* Hf(MeCp)2Me(OMe) adsorbed on TiN(111), with a full layer of O in the places of the next N, molecular adsorption, coverage 0.68 nm⁻²: rev-vdW-DF2 (remark: not checked against measurements; an idealized termination; a bond of the surface opens) Ead (negative values indicate attraction to the surface) -1.49 eV
* Al/Sc-terminated Al₃Sc(111) with adsorbed C₂H₄: optB88-vdW//rev-vdW-DF2 (remark: the same calculation in rev-vdW-DF2 missed its lab check) adsorption energy, with more negative values meaning stronger binding -0.96 eV, energy of formation from CH₄(g) and H₂(g) 1.35 eV
* dicobalt hexacarbonyl tert-butylacetylene adsorbed on bare CoSi2(111), ending in a Si-Co-Si trilayer, molecular adsorption, coverage 0.91 nm⁻²: vdW-DF2 (remark: not checked against measurements) Ead (negative values indicate attraction to the surface) -0.83 eV
* MeOH adsorbed on a free monolayer of MoS2, coverage 0.72 per nm², intact: ωB97M-V//r²SCAN+rVV10 (remark: not checked against measurements) Ead (negative values indicate attraction to the surface) -0.26 eV
* SiH₄ on the As-dimer-terminated GaAs(100)-(2×2) surface with one H on each dimer, molecular adsorption, coverage 0.78 nm⁻²: ωB97M-V//r²SCAN+rVV10 (remark: not checked against measurements) Ead (negative values indicate attraction to the surface) -0.32 eV
* CH₄ adsorbed on silicon (100)-(2×1) terminated with one H per dimer atom, molecular adsorption, coverage 0.85 nm⁻²: RPA+rSE@PBEsol//r²SCAN+rVV10 (remark: not checked against measurements) Ead (negative values indicate attraction to the surface) -0.12 eV
* MoCl₅ on CH₃/Mo(110) at a precoverage of 7.1 CH₃/nm², supercell area of 1.12 nm²: optB88-vdW//rev-vdW-DF2 (remark: the same calculation in rev-vdW-DF2 missed its lab check on clean surfaces; the layer rearranges into a higher form than its reference, and a lower one may exist) adsorption energy, with more negative values meaning stronger binding -1.98 eV
* TaCl5 adsorbed on bare Ru(0001), coverage 0.99 per nm², intact: r²SCAN+rVV10 (remark: this method missed its lab check) Ead (negative values indicate attraction to the surface) -4.08 eV
* fluorine adatom on the silicon-terminated TaSi₂(10-12) surface: r²SCAN+rVV10//rev-vdW-DF2 (remark: the same calculation in rev-vdW-DF2 missed its lab check) adsorption energy, with more negative values meaning stronger binding -4.93 eV, energy of formation from HF(g) and H₂(g) -1.26 eV
* α-quartz SiO₂(0001) (9.7 geminal silanols per nm²) with adsorbed SiI₄, molecular adsorption, coverage 0.70 nm⁻²: rev-vdW-DF2//r²SCAN+rVV10 (remark: the same calculation in r2SCAN+rVV10 missed its lab check) Ead (negative values indicate attraction to the surface) -0.45 eV
* C₂H₅ on hydroxylated α-Al₂O₃(0001) with 15.3 bridging OH per nm², molecular adsorption, coverage 0.73 nm⁻²: HSE06-D3//r²SCAN+rVV10 (remark: not checked against measurements) Ead (negative values indicate attraction to the surface) -0.33 eV
* iPr-dad adsorbed on Si-terminated NiSi2(111), iPr-dad: 1,4-diisopropyl-1,4-diazabutadiene: RPBE//rev-vdW-DF2 (remark: the same calculation in rev-vdW-DF2 missed its lab check) adsorption energy, with more negative values meaning stronger binding -0.89 eV, formation energy taking CH₄(g), NH₃(g) and H₂(g) as reference states 8.71 eV
* adsorbed MoOCl₄ on clean Pnma NiSi(010), with b the shortest cell edge, molecular adsorption, coverage 0.89 nm⁻²: r²SCAN+rVV10 (remark: not checked against measurements; the thin slab distorts; the surface is metastable, as it has a lower form; at best metastable, as a reacted form is lower in r2SCAN+rVV10) Ead (negative values indicate attraction to the surface) -4.34 eV
* SiH₄ on monoclinic ZrO₂(001) after fluorination to 7.5 bridging F per square nanometre, molecular adsorption, coverage 0.93 nm⁻²: HSE06-D3//r²SCAN+rVV10 (remark: not checked against measurements) Ead (negative values indicate attraction to the surface) -0.48 eV
* AlMe3 adsorbed on Si0.5Ge0.5(100)-(2×1), with one Cl on each dimer atom, molecular adsorption, coverage 0.82 nm⁻²: r²SCAN+rVV10 (remark: not checked against measurements; one random arrangement of the alloy; counts from the monomer, though the vapour can be largely dimers; at best metastable, as a reacted form is lower in r2SCAN+rVV10) Ead (negative values indicate attraction to the surface) -0.43 eV
* Al/Rh-terminated RhAl(110) with adsorbed Al(C₂H₅)Cl₂: r²SCAN+rVV10//rev-vdW-DF2 (remark: the same calculation in rev-vdW-DF2 missed its lab check) adsorption energy, with more negative values meaning stronger binding -2.20 eV, formation energy (reference phases: Al(s), CH₄(g), HCl(g), H₂(g)) -2.87 eV